With optB88-vdW//rev-vdW-DF2, we obtain for SiCl4 adsorbed on (100)-oriented, Co/Si-terminated CoSi after prior adsorption of 3.4 CO per nm² (supercell area of 1.17 nm²) (remark: the same calculation in rev-vdW-DF2 missed its lab check on clean surfaces) an adsorption energy (negative if bound) of -0.95 eV and a change in adsorption energy from the clean surface (positive if weaker) of -0.23 eV.